DFT results

When a neutral C vacancy (site 1 of 2) in C (C2/m) (36-atom cell, from the pure elements) is calculated with rev-vdW-DF2, the E$_{form}$ is 7.79 eV.
When a neutral tin-site vacancy in trigonal ordered Sn$_{0.125}$Ge$_{0.625}$Si$_{0.25}$ (P3m1) (vs. pure elements, 32 atoms/cell) is calculated with SevenNet-l3i5 (machine-learned potential), the E$_{form}$ is 0.96 eV.
When a neutral selenium-site vacancy in trigonal In$_{2}$GaTe$_{2}$Se (P3m1) (vs. pure elements, 24 atoms/cell) is calculated with DFT (LDA) (remark: doubtful: it includes the strain energy of another functional's geometry), the E$_{form}$ is 1.60 eV.
When a neutral Pb-on-Ti antisite in tetragonal PbTiO3 (P4mm) (under +2% of biaxial strain in the (001) plane, 40-atom cell, from the pure elements) is calculated with AM05 (remark: doubtful: it includes the strain energy of another functional's geometry), the E$_{form}$ is 7.47 eV.